Within r2SCAN+rVV10, the reaction AlMe3 → AlMe2* + Me* (dissociative adsorption) on clean Ta(110) (1.23 nm² cell) is found to have a Bader charge of the reacting Ta atom at the transition state of 0.18 e, a Bader charge of the reacting Al atom at the transition state of 1.64 e and a Bader charge of the reacting C atom at the transition state of -0.76 e. The reaction O-H* + O-Ta(NMe2)4* → (O)2Ta(NMe2)3* + HNMe2 (later ligand exchange; following O-H* + Ta(NMe2)5 → O-Ta(NMe2)4* + HNMe2; the grafted Ta is bonded to one O of the surface) on hydroxylated α-phase Al2O3(0001) at 15.3 bridging OH per nm² (1.37 nm² cell) was studied in r2SCAN+rVV10 (remark: charges from the smooth valence density), where its Bader charge on the reacting Ta atom in the transition state equals 2.68 e and its Bader charge on the reacting N atom in the transition state equals -1.24 e.